Calculated properties

At the DFT (LDA) level, YGaAl2O6 in R32 (R32 order with 0% unlike pairs) (remark: doubtful: it includes the strain energy of another functional's geometry) shows an energy relative to the R32 ordering with 100% unlike pairs of -62.60 meV per atom.